ScAgSSe in Cm by LDA → CBM effective mass 0.47 mₑ
Be2CdS2Se in Cmc2_1 by AM05 → CBM effective mass 0.50 mₑ